Task: estimate the r²SCAN+D3(BJ) result for the (100) surface of Cs4RhO4 (space group I4/m) (4.3 Å film) (remark: not the ground state).
Answer: net magnetic moment μ 0.33 Bohr magnetons per atom

Q: What does HSE06 give for V_{Pd}× in MgZrPd2 (space group P4/mmm, no. 123) (32-site supercell)?
A: The DOS within ~0.4 eV of EF is 0.537 states/eV per atom.

Q: What does HSE06 give for Si_{C} in Sc2RuAgC (space group P4/mmm, no. 123) (1 of 6 replaced)?
A: The DOS within ~0.4 eV of EF is 0.435 states/eV per atom.

Task: estimate the PBEsol result for Zn_{Al} in Ga3AlP2As2 (space group P-4m2, no. 115) (1 of 4 replaced).
Answer: energy of substitution 1.13 eV

Task: estimate the PBEsol result for a Bi dopant on an Al site in CaF2-type PtAl2 (substituted fraction x = 1/16).
Answer: DOS within ~0.4 eV of EF 0.386 states/eV per atom

Task: estimate the BEEF-vdW result for the (010) surface of Ru3Co2Ni2 (space group Cm) (5.1 Å film).
Answer: DOS within ~0.2 eV of EF 1.566 states/eV per atom, degree of spin polarisation around EF -11.16 % and maximum site-projected spin moment 1.646 Bohr magnetons

Q: What does rev-vdW-DF2 give for 1T-NbSe2 (space group P-3m1, no. 164)?
A: The DOS within ~0.4 eV of EF is 0.542 states/eV per atom.

Q: What does r2SCAN give for NbNi5 (space group P-1, no. 2)?
A: The cell volume per atom is 11.5 Å3/atom.

Task: estimate the BEEF-vdW result for CuGeSiP3 (space group Cm, no. 8) (remark: doubtful: it includes the strain energy of another functional's geometry).
Answer: formation enthalpy -0.14 eV atom⁻¹

Task: estimate the PET-OMat-S (machine-learned potential) result for WPt4Cu3 (space group I4/mmm, no. 139).
Answer: formation enthalpy -0.18 eV atom⁻¹

Task: estimate the PBEsol result for a neutral Hf vacancy (site 2 of 2) in Hf4VC5 (space group I4/mmm) (50-atom cell).
Answer: DOS within ~0.4 eV of EF 0.319 states/eV per atom

Q: What does HSE06 give for Pb substituting for Ba (4-fold site) in LiBa2ReN4 (space group P21/m) (1 in 8)?
A: The calculated largest energy gap near the Fermi level is 2.894 eV and the calculated energy separation between the highest filled and lowest empty states is 2.894 eV.